DFT results

At the r²SCAN+D3(BJ) level, As substituting for Se in TaMoS3Se [R3m] (1 in 4) shows a lattice parameter along the a axis of 3.292 Å, a length of lattice vector c of 36.40 Å, an avg. dopant–NN distance (3 neighbors) of 2.548 Å and a relative change in volume per atom of -0.602 %.
At the hybrid DFT (HSE06) level, K4H3Cl [Cmmm] shows a lattice parameter along the a axis of 8.356 Å, a unit-cell edge length b of 11.81 Å and a length of lattice vector c of 4.166 Å.
At the DFT (r2SCAN) level, the point defect Ni_Co in AgCo₄Hf [No. 216] (1 of 16 replaced) shows a lattice parameter along the a axis of 6.826 Å, an avg. dopant–NN distance (6 neighbors) of 2.441 Å and a relative change in volume per atom of -0.194 %.
At the hybrid DFT (HSE06) level, Zn₃Cd₄MgS₈ [No. 8] shows a lattice parameter along the a axis of 27.23 Å, a unit-cell edge length b of 4.013 Å and a length of lattice vector c of 6.960 Å.